Calculated properties

hybrid DFT (HSE06) run on (1 0 0) tetragonal ScZrIn surface (I4mm, #107), d_slab = 8.2 Å finished: calculated band-gap energy = 0.0 eV
DFT-PBEsol run on (1 0 1) tetragonal FeCo5 surface (P4/mmm, #123), d_slab = 14.3 Å finished: calculated band-gap energy = 0.0 eV
hybrid DFT (HSE06) run on (0 1 0) orthorhombic LaYCo2 surface (Amm2, #38), d_slab = 10.0 Å finished: calculated band-gap energy = 0.0 eV
DFT (r2SCAN) run on tetragonal CoRu3Ni2Ga6 (I4mm, #107) finished: calculated band-gap energy = 0.0 eV
TM run on monoclinic RuCo4Rh4 (Cm, #8) finished: calculated band-gap energy = 0.0 eV
SCAN run on trigonal CsAlBiH (P3m1, #156) finished: calculated band-gap energy = 0.8 eV
HISS run on (1 0 0) tetragonal KNaMoO2F4 surface (P4/nmm, #129), d_slab = 9.0 Å finished: calculated band-gap energy = 4.1 eV
GLLB-SC run on Ge4RuP4 (P1) finished: calculated band-gap energy = 1.9 eV